Simulation summary

When HfCl4 adsorbed on a full inhibitor layer of aniline (bound by aniline → aniline*; 3.3 per nm²), less one molecule per cell, on amorphous HfO2 with a surface F density of 6.7 nm⁻² (1.19 nm² supercell, gas pressure 10 Pa) is calculated with transition-state theory on HSE06-D3(BJ)//r2SCAN+rVV10 (remark: not checked against measurements; it binds more strongly between the inhibitors; one patch of a glass that a learned potential made; the slab has a lower form; with estimated vibrations), the log10 of the equilibrium fractional coverage by the intact molecule at 250 °C, ignoring reactions is 0.0. When MoCl5 adsorbed on a full inhibitor layer of phenol (bound by phenol + OH* → C6H5O* + H2O; 4.1 per nm²) on amorphous SiO2 with 4.1 OH per nm² (1.45 nm² cell, gas at 10 Pa) is calculated with transition-state theory on optB88-vdW//r2SCAN+rVV10 (remark: not checked against measurements; one patch of a glass that a learned potential made; the slab has a lower form; with estimated vibrations), the log10 of the equilibrium fractional coverage by the intact molecule at 400 °C, ignoring reactions is -7.0. When RuO4 adsorbed on a full inhibitor layer of diethyl sulfide (bound by Et2S → C2H5S* + C2H5*; 2.5 per nm²), less one molecule per cell, on bare Ru(0001) (1.57 nm² cell) is calculated with rev-vdW-DF2//r2SCAN+rVV10 (remark: not checked against measurements; a structure isn't fully relaxed), the E_ads of the molecule (negative = bound) is -4.07 eV. We ran transition-state theory on ωB97M-V//r2SCAN+rVV10 on the reaction HfCl4 → HfCl3* + Cl* at a full inhibitor layer of (dimethylamino)trimethylsilane (bound by SiMe3(NMe2) + H* → SiC3H9* + C2H7N; 2.8 per nm²), less one molecule per cell, on (0001)-oriented wurtzite ZnO with a hydroxyl-terminated surface carrying 5.6 bridged OH groups/nm² (1.44 nm² supercell, gas pressure 10 Pa) (remark: not checked against measurements; the polar slab has an unscreened field; the product can fall back, so it assumes a further step that takes 1 s; with estimated vibrations) and found that its log₁₀ of the net reaction rate per surface site (s⁻¹) at 150 °C, side reactions ignored is -5.5, its log₁₀ of the net reaction rate per surface site (s⁻¹) at 250 °C, side reactions ignored is -4.3 and its log₁₀ of the net reaction rate per surface site (s⁻¹) at 350 °C, side reactions ignored is -3.5. When the reaction N-H* + Hf(NMe2)4 → N-Hf(NMe2)3* + HNMe2 (Hf(NMe2)4 = tetrakis(dimethylamido)hafnium) at a full inhibitor layer of benzoic acid (bound by PhCOOH + NH2* → C7H5O2* + NH3; 4.3 per nm²), less one molecule per cell, on a-Si3N4 with 4.3 NH2/nm² and 4.3 NH/nm² (1.16 nm² supercell, gas pressure 10 Pa) is calculated with transition-state theory on ωB97M-V//r2SCAN+rVV10 (remark: not checked against measurements; a higher saddle may lie on the way; its edge-sharing tetrahedra may be unusually reactive; one patch of a glass that a learned potential made; the slab has a lower form; with estimated vibrations), the log₁₀ of the net reaction rate per surface site (s⁻¹) at 150 °C, side reactions ignored is -37.8, the log₁₀ of the net reaction rate per surface site (s⁻¹) at 250 °C, side reactions ignored is -31.9 and the log₁₀ of the net reaction rate per surface site (s⁻¹) at 350 °C, side reactions ignored is -27.8. When the reaction O-H* + Hf(MeCp)2Me2 → O-Hf(MeCp)2Me* + CH4 (Hf(MeCp)2Me2 = dimethylbis(methylcyclopentadienyl)hafnium) on OH-terminated a-MoO3 (4.1 OH/nm²) as a model for molybdenum native oxide (slab cell with a surface area of 1.46 nm²) is calculated with HSE06-D3(BJ)//r2SCAN+rVV10 (remark: r2SCAN+rVV10 missed its lab check on barriers; from a constrained structure, not a true saddle; one patch of a glass that a learned potential made), the ΔE‡ (from the adsorbed state) is 0.71 eV and the ΔETS (vs. separated reactants) is -0.24 eV. We ran transition-state theory on r2SCAN+rVV10 on the reaction C4H10O3P* → C4H9* + HO3P* at a full inhibitor layer of butylphosphonic acid (bound by BuPO3H2 → PC4H10O3* + ½ H2; 5.4 per nm²) on clean Cu(111) (slab cell with a surface area of 1.48 nm²) (remark: this method missed its lab check on layers' densities and losses; a higher saddle may lie on the way; a surface atom is also pulled from its site; faster ways of decomposing weren't searched; other bonds change too; the product can fall back, so it assumes a further step that takes 1 s; the products may lie far above their lowest places; with estimated vibrations) and found that its log₁₀ of the net reaction rate per surface site (s⁻¹) at 150 °C, side reactions ignored is -31.9, its log₁₀ of the net reaction rate per surface site (s⁻¹) at 250 °C, side reactions ignored is -25.8 and its log₁₀ of the net reaction rate per surface site (s⁻¹) at 350 °C, side reactions ignored is -21.7. We ran transition-state theory on r2SCAN+rVV10 on bis(cyclopentadienyl)dimethylhafnium adsorbed on a full inhibitor layer of butanethiol (bound by BuSH → C4H9S* + ½ H2; 6.1 per nm²), less one molecule per cell, on clean W(110) (1.48 nm² supercell, gas pressure 10 Pa) (remark: not checked against measurements; the reference layer relaxed to a lower form; with estimated vibrations) and found that its log10 of the equilibrium fractional coverage by the intact molecule at 250 °C, ignoring reactions is -9.2. We ran transition-state theory on rev-vdW-DF2//r2SCAN+rVV10 on the reaction C2H3O2* → C2H3O* + O* at a full inhibitor layer of acetic acid (bound by AcOH → C2H3O2* + ½ H2; 5.2 per nm²) on bare cubic TaN(100), distorted (1.54 nm² cell) (remark: r2SCAN+rVV10 missed its lab check on layers' densities and losses; a structure isn't fully relaxed; the ideal slab's distortion is peculiar to this cell; with estimated vibrations) and found that its decadic logarithm of the rate constant for the forward step in s⁻¹ at 250 °C is -6.5. We ran transition-state theory on ωB97M-V//r2SCAN+rVV10 on diethylzinc adsorbed on a full inhibitor layer of aniline (bound by aniline + OH* → C6H6N* + H2O; 4.5 per nm²) on amorphous Al2O3 with 7.2 OH per nm² (1.11 nm² cell, gas at 10 Pa) (remark: not checked against measurements; one patch of a glass that a learned potential made; the slab has a lower form; with estimated vibrations) and found that its log10 of the equilibrium fractional coverage by the intact molecule at 250 °C, ignoring reactions is -8.6. When the reaction O-H* + HfCl4 → O-HfCl3* + HCl at a full inhibitor layer of 3-hexyne (bound by hexyne + H* → C6H11*; 2.7 per nm²) on amorphous WO3 with 4.1 OH per nm² (a model of tungsten's native oxide) (1.46 nm² cell, gas at 10 Pa) is calculated with transition-state theory on rev-vdW-DF2//r2SCAN+rVV10 (remark: not checked against measurements; from a constrained structure, not a true saddle; one patch of a glass that a learned potential made; the products lie above the transition state; the separated products may be too high; with estimated vibrations), the log₁₀ of the net reaction rate per surface site (s⁻¹) at 150 °C, side reactions ignored is -9.5, the log₁₀ of the net reaction rate per surface site (s⁻¹) at 250 °C, side reactions ignored is -7.8 and the log₁₀ of the net reaction rate per surface site (s⁻¹) at 350 °C, side reactions ignored is -6.7. When the reaction Si-H* + B2H6 → Si-B2H5* + H2 on Si0.5Ge0.5(100)-(2×1) slab with one H adsorbed on each atom of the surface dimers (1.22 nm² supercell, gas pressure 10 Pa) is calculated with transition-state theory on optB88-vdW//r2SCAN+rVV10 (remark: r2SCAN+rVV10 missed its lab check on sticking probabilities; an approximate top, which may be no true saddle; one random arrangement of the alloy; with estimated vibrations), the common logarithm of the forward reaction rate coefficient (per second, from the adsorbed state) at 250 °C is -4.3. We ran transition-state theory on rev-vdW-DF2//r2SCAN+rVV10 on the reaction Mo(CO)6 → Mo(CO)5* + CO* at a full inhibitor layer of pivalic acid (bound by tBuCOOH → C5H9O2* + ½ H2; 3.9 per nm²), less one molecule per cell, on clean TiN(100) (1.78 nm² supercell, gas pressure 10 Pa) (remark: not checked against measurements; its electronic state is in doubt; with estimated vibrations) and found that its log₁₀ of the net reaction rate per surface site (s⁻¹) at 150 °C, side reactions ignored is -34.8, its log₁₀ of the net reaction rate per surface site (s⁻¹) at 250 °C, side reactions ignored is -28.5 and its log₁₀ of the net reaction rate per surface site (s⁻¹) at 350 °C, side reactions ignored is -24.2. We ran transition-state theory on ωB97M-V//r2SCAN+rVV10 on the reaction O-H* + Ru(EtCp)(dmpd) → O-Ru(EtCp)* + Hdmpd (Ru(EtCp)(dmpd) = (2,4-dimethylpentadienyl)(ethylcyclopentadienyl)ruthenium) on hydroxylated monoclinic ZrO2 (-111) surface with a bridging OH density of 4.5 nm⁻² (1.33 nm² supercell, gas pressure 10 Pa) (remark: r2SCAN+rVV10 missed its lab check on sticking probabilities) and found that its Arrhenius activation energy Ea with the adsorbed state as initial state, T = 250 °C is 1.59 eV, its common logarithm of the forward reaction rate coefficient (per second, from the adsorbed state) at 250 °C is -1.1, its log10 of the back-reaction rate constant in s⁻¹ at 250 °C is 6.9 and its log10 of the reaction probability at 250 °C is -9.3. We ran RPBE//r2SCAN+rVV10 on MoF6 adsorbed on clean NiAl(110) (slab cell with a surface area of 0.92 nm²) (remark: not checked against measurements; the adsorbed molecule has a nearly broken bond) and found that its E_ads of the molecule (negative = bound) is -1.20 eV. When the reaction O-H* + Hf(NMe2)4 → O-Hf(NMe2)3* + HNMe2 (Hf(NMe2)4 = tetrakis(dimethylamido)hafnium) at a full inhibitor layer of butanethiol (bound by BuSH + OH* → C4H9S* + H2O; 5.8 per nm²), less one molecule per cell, on hexagonal-phase La2O3(0001) hydroxylated to 10.0 OH groups/nm² (slab cell with a surface area of 1.20 nm²) is calculated with ωB97M-V//r2SCAN+rVV10 (remark: not checked against measurements; from a constrained structure, not a true saddle; the slab has a lower form; the surface has many forms, and lower ones may exist), the ΔETS (vs. separated reactants) is 4.12 eV, the ΔE‡ (from the adsorbed state) is 5.01 eV and the shift of the transition-state energy by the inhibitor, inhibited less uninhibited surface, each at its best site is 5.77 eV. When the reaction MoO2Cl2 → MoO2Cl* + Cl* at a full inhibitor layer of (dimethylamino)dimethyl(octyl)silane (bound by SiMe2(nOct)(NMe2) → SiC12H28N* + ½ H2; 2.6 per nm²) on clean Mo(110) (slab cell with a surface area of 1.54 nm²) is calculated with optB88-vdW//r2SCAN+rVV10 (remark: not checked against measurements; other bonds change too; the inhibitors move aside, over an unknown barrier), the ΔE_rxn (separated reactants → adsorbed products) is -3.53 eV. When the reaction MoCl5 → MoCl4* + Cl* at a full inhibitor layer of (dimethylamino)trimethylsilane (bound by SiMe3(NMe2) → SiC5H14N* + ½ H2; 2.0 per nm²) on clean Rh(111) (slab cell with a surface area of 0.99 nm²) is calculated with r2SCAN+rVV10 (remark: not checked against measurements; an unconfirmed saddle; r2SCAN+rVV10's magnetism here may be an artefact; the inhibitors move aside, over an unknown barrier), the ΔETS (vs. separated reactants) is -3.72 eV, the ΔE‡ (from the adsorbed state) is 0.29 eV and the shift of the transition-state energy by the inhibitor, inhibited less uninhibited surface, each at its best site is 1.21 eV. When the reaction MoCl5 → MoCl3* + Cl* + Cl* (in which further bonds part too) on pristine tetragonal W2N(001) adopting the β-Mo2N structure (slab cell with a surface area of 1.46 nm²) is calculated with r2SCAN+rVV10 (remark: this method missed its lab check on barriers; the slab has a lower form), the ΔE‡ (from the adsorbed state) is 0.39 eV and the ΔETS (vs. separated reactants) is -7.82 eV. When the reaction Ge-H* + aniline → Ge-NHPh* + H2 on Ge(100)-(2×1):H with one H per dimer atom (slab cell with a surface area of 1.28 nm²) is calculated with HSE06-D3(BJ)//r2SCAN+rVV10 (remark: not checked against measurements), the ΔE_rxn (separated reactants → adsorbed products) is -0.13 eV, the reaction energy including product desorption, relative to the separated reactants is -0.05 eV and the energy cost of desorbing the volatile by-product is 0.08 eV. When the reaction HfCp(NMe2)3 → C11H22HfN3* + H* (by C-H scission; HfCp(NMe2)3 = (cyclopentadienyl)tris(dimethylamido)hafnium) on clean TiC(100) (slab cell with a surface area of 1.21 nm²) is calculated with r2SCAN+rVV10 (remark: this method missed its lab check on barriers), the ΔE‡ (from the adsorbed state) is 1.19 eV and the ΔETS (vs. separated reactants) is -0.45 eV. When the reaction C4H9S* → C4H9* + S* at a full inhibitor layer of butanethiol (bound by BuSH → C4H9S* + ½ H2; 5.4 per nm²) on clean Pt(111) (slab cell with a surface area of 1.67 nm²) is calculated with transition-state theory on optB88-vdW//r2SCAN+rVV10 (remark: r2SCAN+rVV10 missed its lab check on layers' densities and losses; the products may lie far above their lowest places; the reference surface relaxed to a lower form; with estimated vibrations), the log10 of the back-reaction rate constant in s⁻¹ at 250 °C is 6.6.